First-principles data

P substituting for Al at the (101)[010] symmetric tilt grain boundary in θ-CuAl2, substituting for Al 3.5 Å from the boundary plane, one solute atom per 0.92 nm²
functional: DFT-r2SCAN
remark: not checked against measurements; a lower structure of the clean boundary exists
E_seg relative to a substitutional site in bulk CuAl2 (negative if bound): -0.08 eV